Task: estimate the MEAM (force field) result for 3C-SiC in F-43m.
Answer: Voigt–Reuss–Hill shear modulus 131.2 GPa, E_Hill 330.8 GPa, total energy with respect to the P63mc structure -5.94 meV per atom, VRH Poisson's ratio 0.261, theoretical Vickers hardness (Hv, empirical model) 19.81 GPa and isotropic aggregate VP 11.23 km/s
Measurements on it find a shear modulus of 186 GPa (β), a Young's modulus of 420 GPa (β), a Poisson's ratio of 0.21 (β, ceramic), a Vickers hardness of 2500 kgf/mm² (β, pressureless-sintered dense commercial ceramic) and a longitudinal speed of sound of 11.2 km/s (cubic).

Q: What does MACE-MPA-0 (machine-learned potential) give for CdHgSe2 (cadmium mercury selenide) in P-4m2, tetragonal?
A: The Voigt–Reuss–Hill shear modulus is 12.86 GPa, the E_Hill is 34.73 GPa, the single-crystal elastic constant C11 is 60.94 GPa, the single-crystal elastic constant C12 is 21.77 GPa, the single-crystal elastic constant C13 is 34.11 GPa and the single-crystal elastic constant C33 is 46.97 GPa.

Q: What does DFT-r2SCAN give for PZT 50/50 in R3m, rhombohedral?
A: The Voigt–Reuss–Hill shear modulus is 32.24 GPa, the E_Hill is 89.35 GPa, the total energy with respect to the Cm structure is 2.16 meV per atom, the VRH Poisson's ratio is 0.386 and the isotropic aggregate VP is 4.661 km/s.
In the lab, PbZr0.5Ti0.5O3 (alloy) shows a shear modulus of 30 GPa (ceramic, sample possibly porous).

Q: What does CHGNet 0.3.0 (machine-learned potential) give for GaAlSb2 (gallium aluminum antimonide) in P-4m2, tetragonal?
A: The Voigt–Reuss–Hill shear modulus is 5.64 GPa, the E_Hill is 16.20 GPa, the single-crystal elastic constant C11 is 50.43 GPa, the single-crystal elastic constant C12 is 38.67 GPa, the single-crystal elastic constant C13 is 39.82 GPa and the single-crystal elastic constant C33 is 45.34 GPa.

Q: What does SevenNet-0+D3(BJ) (machine-learned potential) give for KRbBi2F8 (potassium rubidium bismuth fluoride) in P2/m, monoclinic?
A: The Voigt–Reuss–Hill shear modulus is 22.34 GPa and the E_Hill is 57.68 GPa.

Task: estimate the DFT-PBEsol result for HLuO2 in Pa-3 (on the lattice of HInO2).
Answer: Voigt–Reuss–Hill shear modulus 78.06 GPa, E_Hill 208.3 GPa, single-crystal elastic constant C11 317.9 GPa, single-crystal elastic constant C12 154.8 GPa and single-crystal elastic constant C44 75.84 GPa

Task: estimate the EAM (force field) result for the Pd-Pt-Ni compound Pd2PtNi5 in Cmmm, orthorhombic.
Answer: Voigt–Reuss–Hill shear modulus 56.42 GPa and E_Hill 153.2 GPa

Task: estimate the MACE-MPA-0 (machine-learned potential) result for Mg2Co3Pd3C2 (magnesium cobalt palladium carbide) in P-4m2, tetragonal.
Answer: Voigt–Reuss–Hill shear modulus 52.48 GPa, E_Hill 140.2 GPa, single-crystal elastic constant C11 241.8 GPa, single-crystal elastic constant C12 87.78 GPa, single-crystal elastic constant C13 96.51 GPa and single-crystal elastic constant C33 232.6 GPa